{"compound": "zinc-blende AlP", "space_group": "F-43m", "system": "(110) surface, 9.7 Å film", "method": "DFT (r2SCAN)", "electron affinity χ [eV]": 4.63}
{"compound": "vanadium nitride(101̄0) surface", "space_group": "#194", "system": "9.5 Å film", "method": "RPBE", "density of electronic states g(E) within roughly 0.2 eV on either side of the Fermi level [states/eV per atom]": 0.664}
{"compound": "BiSbSeTe₂", "space_group": "#160", "method": "GLLB-SC", "remark": "doubtful: the gap is so narrow that the bands may be inverted", "electron effective mass [m0]": 0.14}
{"compound": "beta-MoB", "space_group": "Cmcm", "system": "(001) surface, 7.7 Å film", "method": "WC", "work function [eV]": 4.36}